Calculated properties

* low-density amorphous InGaZnO4 (5.53 g/cm³), O atom (bonded to 3 In at 2.06 to 2.10 Å), defect-free quenched configuration #4: DFT (r2SCAN) (remark: such values missed their lab check; a learned potential made the glass) ¹⁷O quadrupole coupling C_Q (eQV_zz/h) 3.77 MHz, ηQ 0.60